DFT results

Calculations on Va_{O}–N_{O} in alpha-Al2O3 (charge +2, spin 1/2, about C1 symmetry, nucleus: Al with 5 O at 1.86 to 1.97 Å and 1 N at 2.00 Å, 2.0 Å from the atom with the most spin) with PBEsol on HSE06 geometries yield an aluminum-27 nuclear quadrupole coupling eQV_zz/h of -1.49 MHz and a Voronoi atomic spin population ρ of 0.007 electrons.
Calculations on interstitial C in wurtzite AlN [P63mc] (charge +3, spin 1/2, about C3v symmetry, nucleus: Al with 4 N at 1.86 to 2.01 Å, 2.45 Å from the atom with the most spin, mean of 3 alike) with PBEsol on HSE06 geometries (remark: this charge is never the stable one; a lower, rearranged state exists) yield an aluminum-27 nuclear quadrupole coupling eQV_zz/h of 13.6 MHz and a Voronoi atomic spin population ρ of 0.021 electrons.